First-principles data

formula; symmetry; method; κ_L (Slack, 300 K) [W/mK]; expt.
BaZrTe3; Pnma; Slack's formula on r2SCAN+rVV10's elastic constants; 1.6; -
inverse spinel MgGa2O4; Imma; Slack's formula on r2SCAN's elastic constants; 13.5; MgGa2O4 (spinel, Fd-3m): thermal conductivity = 16.26 W/(m K) (single crystal, 298 K)
pseudowollastonite-type BaGeO₃; -; Slack's formula on r2SCAN's elastic constants; 1.5; -
PbMg₇Sc₁₆O₃₂; P4̄3m, #215; Slack's formula on r2SCAN's elastic constants; 3.5; -
Cu₁₆CdFe₇Sn₈Se₃₂; I4̄2m, #121; Slack's formula on r2SCAN's elastic constants; 0.5; -
LiCdInSe3; P21; Slack's formula on r2SCAN+rVV10's elastic constants; 0.5; -
Pb₇BeTi₈O₂₄; Pm, #6; Slack's formula on r2SCAN's elastic constants; 1.9; -